Simulation summary

Formula & System & Functional & Remark & Core-level C 1s binding-energy shift (relative to C bonded to 3 H and Si in gaseous SiH3Me) [eV] \\
\hline
amorphous SiO2 with 4.1 OH per nm² & C atom (in CH4Si; bonded to 3 H and Si) of the adsorbed product of the step O-H* + O-SiH2Me* → (O)2SiHMe* + H2 (earlier: SiH3Me binds at O-H and loses H as H2), coverage 0.69 per nm² & HSE06 ΔSCF on r²SCAN+rVV10 geometries & not checked against measurements; one small patch, and a learned potential made the glass; the surface is metastable, as it has a lower form; the product may have lower forms & -0.07 \\